At the RPBE ΔSCF on r2SCAN+rVV10 geometries level, a C atom (bonded to 3 H and C; one of 2 alike) of intact adsorbed HNEt2 on (2×2)-O_fcc/Ir(111) at θ_O = 0.25 (coverage 0.98 × 10¹⁴ cm⁻²) (remark: its lab check passed, but had no case like this) shows a core-level C 1s binding energy (from the Fermi level, calibrated to one measured line) of 284.50 eV.

At the PBEsol ΔSCF on r2SCAN+rVV10 geometries level, a C atom (bonded to 3 H and N; one of 8 alike) of intact adsorbed Hf(NMe2)4 on aminated monoclinic HfO2(001) slab with 3.8 NH2 and 3.8 OH per nm², both in bridge sites (coverage 0.95 × 10¹⁴ cm⁻²) (remark: its lab check passed, but had no case like this; the surface is metastable, as it has a lower form; at best metastable, as a reacted form is lower) shows a core-level C 1s binding energy (from the vacuum level of the adsorbate-free surface, calibrated to one measured line) of 289.42 eV.

At the r2SCAN ΔSCF on r2SCAN+rVV10 geometries level, a C atom (bonded to 3 H and N; C-N 1.50 Å) of intact adsorbed HNMe2 on AlN(0001), with three F for every four top Al atoms (coverage 1.00 per nm²) (remark: its lab check passed, but had no case like this; the slab has an unscreened polarization field; the slab's own field lowers the top's lines by roughly 0.55 eV against the substrate's; a bond of the surface opens) shows a core-level C 1s binding energy (from the vacuum level of the adsorbate-free surface, calibrated to one measured line) of 291.05 eV.

According to HSE06 ΔSCF on r2SCAN+rVV10 geometries, a C atom (in a molecule with no bond to the surface; bonded to N and 2 C; C-N 1.37 Å, C-C 1.40 to 1.41 Å) of intact adsorbed benzotriazole on hydroxylated α-Al2O3(0001), with 15.3 bridging OH per nm² (coverage 0.73 per nm²) (remark: its lab check passed, but had no case like this) has a core-level C 1s binding energy (from the vacuum level of the adsorbate-free surface, calibrated to one measured line) of 290.12 eV.